Calculated properties

[r²SCAN] Ge1 Pt1 U1 (Pnma, no. 62): C11 = 133 GPa, C12 = 66.9 GPa, C13 = 91.6 GPa, C22 = 234 GPa, C23 = 117 GPa, C33 = 225 GPa
[r²SCAN] Cs2 H6 Li1 Rh1 (P-3m1, no. 164): C11 = 34.6 GPa, C12 = 14.0 GPa, C13 = 0.7 GPa, C33 = 60.4 GPa, C44 = 5.9 GPa, C14 = 1.8 GPa
[r²SCAN+U] BaCoNb2O8 (P-1): C44 = 34.5 GPa, C55 = 34.3 GPa, C66 = 36.1 GPa, C14 = -8.6 GPa, C15 = 17.5 GPa, C16 = 14.2 GPa
[r²SCAN] ZnCr₂O₇ (zinc dichromate) (P2₁, no. 4) (remark: elastically unstable): C44 = -4.4 GPa, C55 = 6.9 GPa, C66 = 3.6 GPa, C15 = -0.8 GPa, C25 = -2.0 GPa, C35 = 4.9 GPa
[r²SCAN] Ga4 In2 La3 (C2/m, no. 12): C11 = 122 GPa, C12 = 35.5 GPa, C13 = 29.9 GPa, C22 = 146 GPa, C23 = 38.6 GPa, C33 = 124 GPa
[r²SCAN] K2ZrGe2O7 (C2/c): C44 = 39.9 GPa, C55 = 31.8 GPa, C66 = 41.4 GPa, C15 = -23.3 GPa, C25 = 6.4 GPa, C35 = -7.6 GPa
[r²SCAN+rVV10] C14H4S12 (P-1): C44 = 10.9 GPa, C55 = 9.5 GPa, C66 = 10.5 GPa, C14 = 2.5 GPa, C15 = -10.4 GPa, C16 = -1.1 GPa
[r²SCAN+rVV10] Ba6 Ge1 P2 (C2/m, no. 12): C11 = 34.9 GPa, C12 = 12.9 GPa, C13 = 14.7 GPa, C22 = 32.1 GPa, C23 = 15.4 GPa, C33 = 31.4 GPa
[r²SCAN] Al1 Cr2 S6 V1 (R3, no. 146): C11 = 176 GPa, C12 = 66.9 GPa, C13 = 71.0 GPa, C33 = 166 GPa, C44 = 69.4 GPa, C14 = -10.2 GPa
[r²SCAN] LiHoW2O8 (P2/c): C44 = 24.4 GPa, C55 = 40.1 GPa, C66 = 57.6 GPa, C15 = -5.9 GPa, C25 = 36.8 GPa, C35 = 0.7 GPa
[r²SCAN+rVV10] SiNF (Pmn21): C11 = 416 GPa, C12 = 17.5 GPa, C13 = 97.4 GPa, C22 = 50.8 GPa, C23 = 30.0 GPa, C33 = 286 GPa
[r²SCAN] MgCdS2 (Pna21): C44 = 16.8 GPa, C55 = 16.8 GPa, C66 = 18.2 GPa